Calculated properties

titanium mononitride (TiN) (Fm3̄m, #225), ordered alloy formed by replacing 1 out of every 8 Ti atoms with Ir, neutral Ti7IrN8 cell of symmetry Fm-3m, in tension along [100], other stresses relaxed by PBEsol => true stress σ at a tensile strain of 1% 3.73 GPa, true stress σ at a tensile strain of 2.5% 6.18 GPa, true stress σ at a tensile strain of 5% 9.11 GPa, true stress σ at a tensile strain of 7.5% 11.5 GPa, true stress σ at a tensile strain of 10% 14.7 GPa, true stress σ at a tensile strain of 12.5% 18.6 GPa
bare (010) surface of NiSi (space group Pnma, b < a and b < c), C atom (bonded to H and 2 C, and to Si of the surface; one of 2 alike) of intact adsorbed CoCp(CO)2, coverage 0.89 × 10¹⁴ cm⁻² by RPBE ΔSCF on r2SCAN+rVV10 geometries (remark: its lab check passed, but had no case like this; the thin slab distorts; the surface is metastable, as it has a lower form; partly dissociated, with a bond stretched by over 18%) => C 1s binding energy (referenced to the Fermi level, calibrated to one measured line) 283.87 eV
parallel bilayer of WSi2N4 with its upper layer shifted 5/12 of the cell's long diagonal from AbBcBbA AbBcBbA stacking, under a vertical pressure of 4 GPa, sites lettered from the bottom, anions in capitals, AbBcBbA BcCaCcB is at 1/3 by r2SCAN+rVV10 (remark: not checked against measurements) => energy (enthalpy) relative to AbBcBbA BcCaCcB stacking 14.16 meV per unit cell, interlayer distance between facing atomic planes 2.776 angstrom, electrostatic potential jump from the vacuum below to the vacuum above 168.5 mV
amorphous ZrO2 on amorphous SiO2, Zr atom (bonded to 7 O at 1.96 to 2.46 Å; 2.7 Å from the defect's centre; 0.9 Å into the amorphous ZrO2 from the interface) at an O vacancy (charge +2; 2.8 Å into the amorphous ZrO2 from the interface) in a stack by r2SCAN ΔSCF on HSE06 geometries (remark: atoms' shifts narrowly missed their lab check; one small model of the interface; includes a wider rearrangement of the stack; atoms move off their sites) => ΔBE(Zr 3d) vs. the interior mean of defect-free amorphous ZrO₂ 0.85 eV
rock salt GaN with P on 2.08% of the anion sites, Ga₄₈PN₄₇ supercell, cell shape and volume relaxed to zero stress by r2SCAN+rVV10 (remark: the same calculation in HSE06 missed its lab check) => calculated E_gap (counting any defect levels) 0.7 eV
hydrolytic Si–N scission by the acid H₃O⁺(aq) in a SiF₃-NHSiH₃ cluster representing silicon nitride, 2 additional explicit water molecules, 1 M etchant, associative mechanism by ωB97M-V/SMD//B3LYP-D4 (remark: this method missed its lab check) => third-intermediate (adduct) electronic energy relative to the reactants at infinite separation -85.4 kJ mol⁻¹, electronic energy of the fourth transition state relative to the separated reactants (Si-O breaks and H transfer) -43.3 kJ/mol, electronic energy of INT4 (adduct) relative to the separated reactants -65.6 kJ mol⁻¹, electronic energy of the fifth transition state relative to the separated reactants (Si-N breaks and 2 H transfers) -26.4 kJ/mol, product complex (PC) electronic energy relative to infinitely separated reactants -93.9 kJ mol⁻¹
Mo on Al's site near the interface of amorphous Al2O3 on monolayer MoS2, 2.3 Å into the amorphous Al2O3 from interface 1, at a site bonded to 4 O by HSE06+D3(BJ) (remark: one site in one model) => M_tot (spin) for charge state +3 0.00 μ_B, length of the shortest bond formed by the Mo atom, with O, charge state +3 1.736 angstrom, IAO atomic charge of Mo for the defect in charge state +3 1.97 e
non-crystalline In–Ga–Zn oxide with [In]:[Ga]:[Zn] = 2:1:2, O atom (bonded to 2 In and 2 Ga; 2.72 Å from the defect) at an O vacancy with one H 3.2 Å away (charge -1; as H on metal; the missing O was bonded to 1 In, 1 Ga and 2 Zn; the metals nearest to the vacant site are Ga at 1.5 Å, In at 1.9 Å, Zn at 2.2 Å, In at 3.0 Å and In at 3.6 Å) by r²SCAN (remark: such values missed their lab check; a learned potential made the glass; metals trap two of the electrons, and in HSE06 such forms are almost never as stable as charge +1) => ¹⁷O quadrupole coupling constant (C_Q) -2.72 MHz, quadrupole asymmetry parameter η 0.85
amorphous In-Ga-O with In:Ga = 1:5, Ga atom (with a share of the trapped electrons; neighbours O at 1.89, 1.94 and 1.95 Å; nearest metal In at 2.62 Å; 2.57 Å from the defect) at interstitial H (charge -1; as a hydroxyl; nearest metals In at 2.5 Å, Ga at 2.6 Å, Ga at 2.6 Å, In at 3.0 Å and Ga at 3.2 Å) by LAK on r2SCAN geometries (remark: such values missed their lab check; a learned potential made the glass; metals trap two of the electrons, and in HSE06 such forms are almost never as stable as charge +1) => C_Q (e²qQ/h) of ⁷¹Ga -18.5 MHz, quadrupole asymmetry parameter η 0.49
hydroxylated monoclinic HfO2(-111), with 2.3 terminal OH and 2.3 bridging OH per nm², Si atom (in Br3Si; bonded to 3 Br, and to 2 O of the surface) of reacted SiBr4 (split into Br3Si (on Hf and O) and Br (on Hf)), coverage 0.76 per nm² by PBEsol ΔSCF on r2SCAN+rVV10 geometries (remark: its lab check passed, but had no case like this; other products may be lower) => Si 2p3/2 core ionization energy (relative to the vacuum level of the surface with no adsorbate, calibrated using one experimental peak) 107.91 eV
bare anatase TiO2(001), etch step *OH + *OH → *O + H2O(g) (H2O forming from OH and a neighbouring OH; once the site has reacted with 2 HF), 1.28 nm² cell by r2SCAN+rVV10 (remark: the reference surface relaxed to a lower form; the saddle covers only a later part of the step; the surface is metastable, as it has a lower form) => O-H separation at the saddle point (bond formed in the reaction) 1.28 angstrom, O-H separation at the saddle point (bond broken in the reaction) 1.14 angstrom, O-Ti distance at the transition state, a bond that the reaction breaks, shorter of two 1.97 angstrom, O-Ti distance at the transition state, a bond that the reaction breaks, longer of two 5.91 angstrom, lower limit of the imaginary vibrational frequency at the transition state 892 1/cm
NbSi2 (P6222), Ag migration by the vacancy mechanism, on Nb's site, paired with a vacancy of Nb by r²SCAN (remark: this method missed its lab check; an upper bound) => Q at fixed vacancy concentration 4.55 eV
monoclinic ZrO2 (P21/c), N on O's site next to Sc on Zr's site, charge +1, spin 1/2, on the O site with 3 Zr at a mean 2.09 Å, about C1 symmetry, nucleus: Zr with 7 O at 2.04 to 2.29 Å, 3.11 Å from the atom with the most spin by r2SCAN on HSE06 geometries (remark: the isotropic part is numerically unsure by about 3 MHz; the isotropic part lacks core polarization; in a test radical the isotropic part was over 25% off the all-electron value) => isotropic ⁹¹Zr HFCC -17.9 MHz
SiBr2I2 adsorbed on Si-terminated Mo5Si3(110) by RPBE//rev-vdW-DF2 (remark: the same calculation in rev-vdW-DF2 missed its lab check) => adsorption energy E_ads (negative = bound) -0.62 eV, formation energy relative to HBr(g), SiH₄(g), HI(g) and H₂(g) -3.09 eV
otherwise chlorine-terminated Si(001)-2×1 surface, reaction B(CH3)3(g) → B(CH3)2* + CH3* (dissociative adsorption) at the two atoms of one dimer (bare Si and bare Si), A_cell = 2.36 nm² by transition-state theory on rev-vdW-DF2//r2SCAN+rVV10 (remark: r2SCAN+rVV10 missed its lab check on barriers) => log10 of the rate constant (s⁻¹) for reaction from the adsorbed state at 800 °C 10.3, log10 of the rate constant (s⁻¹) for reaction from the adsorbed state at 1000 °C 10.3
nickel monoaluminide (NiAl) (Pm3̄m, #221), adsorbed F* on the (110) facet, unreconstructed vicinal (5 4 1̄) surface, steps along [11̄1], terrace width 10.5 Å, one F atom per 9.9 Å of step length by r2SCAN+rVV10 on rescaled PBEsol geometries (remark: this method missed its lab check) => E_terrace − E_step (total energies at the most stable site of each kind, positive if the step is preferred) 0.66 eV, step energy change Δβ per unit length (F moved from terrace to step) -67 meV/Å, log10 of the step-to-terrace site occupancy ratio (most stable site of each, dilute Boltzmann estimate at 25 °C) 11.2, log10 of the step-to-terrace site occupancy ratio (most stable site of each, dilute Boltzmann estimate at 200 °C) 7.1, log10 of the step-to-terrace site occupancy ratio (most stable site of each, dilute Boltzmann estimate at 400 °C) 5.0
the aqueous cleavage of the Si-N bond of Si(OSiH3)(NH2)2-NHSiH3 (a cluster model of silicon oxynitride) by HF with H3PO4, 3 further explicit waters, etchant at 1 mol/L, its parts already together, an alternative to the lowest path found, associative path by ωB97M-V/SMD//B3LYP-D4 (remark: this method missed its lab check; ωB97M-V's Si-N barriers are far below those from measured etch rates) => overall free-energy barrier ΔG‡ (25 °C, largest climb from the reactants or any earlier minimum) 44.4 kJ mol⁻¹
zinc blende aluminum antimonide, Ge_Al, q = -1, Ge relaxed into a vacancy–Ge_i-like complex, phonon–electron scattering omitted, n_def = 1 × 10^20 cm^-3 by PBEsol (partly with r2SCAN force constants) + T-matrix and Boltzmann transport (remark: the same calculation in r2SCAN missed its lab check on dopants that give free carriers; the defect's scattering is probably a little low; from a small supercell, whose images affect the defect strongly) => phonon thermal conductivity at room temperature with mean free paths limited to 20 nm by boundary scattering 3.17 W/m-K, phonon thermal conductivity at room temperature with mean free paths limited to 100 nm by boundary scattering 5.38 W/m-K, phonon thermal conductivity at room temperature with mean free paths limited to 1000 nm by boundary scattering 8.97 W/m-K
4H-silicon carbide (P6₃mc, #186), Asᵢ by r²SCAN (remark: the spin is unsure; a lower state may be missing; the guest may have taken a host atom's site) => number of unpaired electrons in the +1 charge state 2
α-AlF₃(011̄2) decorated with a single added AlF₃ unit, reaction Al(OH)* + F* + H2O(g) → Al(OH)2* + HF(g) at the added Al atom (originally bonded to 5 F), 1.92 nm² slab cell by r2SCAN+rVV10 (remark: not checked against measurements) => ΔE_rxn for the ligand-uptake step 0.12 eV
reaction HfCpCl3* + SiCl3* → HfCpCl2* + SiCl4* on Si-terminated HfSi(210) (axes b < c < a) by RPBE//rev-vdW-DF2 (remark: this method puts whole depositions too far uphill) => reaction energy relative to isolated adsorbed species, without coadsorbate interactions 1.22 eV
hafnon (hafnium orthosilicate), (N_O + Si_Hf) complex, charge 0, spin 1/2, about Cs symmetry, nucleus: Si with 5 O at 1.80 to 2.00 Å, 1 N at 1.93 Å and 1 Si at 2.61 Å, part of the defect, 1.93 Å from the atom with the most spin by r2SCAN on HSE06 geometries (remark: the isotropic part lacks core polarization) => isotropic HFCC of ²⁹Si 46.1 MHz, axial spin-dipolar term b of the ²⁹Si A-tensor (A∥ = a_iso + 2b) 1.25 MHz
bilayer of GaSe-type GaInS2 (S-Ga-In-S from the bottom) on ZrS2 in AbC CaaC stacking, bottom-up stacking notation, uppercase anions, strained into a commensurate 1×1 cell by optB86b-vdW (remark: not checked against measurements) => energy relative to AbC AbbA stacking 78.15 meV per unit cell, interlayer distance between facing atomic planes 3.582 angstrom, electrostatic potential jump from the vacuum below to the vacuum above -244.9 mV
regular Si-Si bond with added H and OH near the interface of SiO2 on Si0.5Ge0.5(001) strained to Si, within Si₀.₅Ge₀.₅, 1.6 Å from interface no. 1 by HSE06 (remark: one site in one model; a lower structure may be missing; its depth differs with its charge; not checked against measurements) => passivation reaction energy (negative = exothermic) with H₂ and O₂ molecules as reservoirs, EF at mid-gap of Si₀.₅Ge₀.₅ -2.66 eV, passivation reaction energy (negative if exothermic) from H2O (Fermi level at mid-gap of Si0.5Ge0.5) -0.04 eV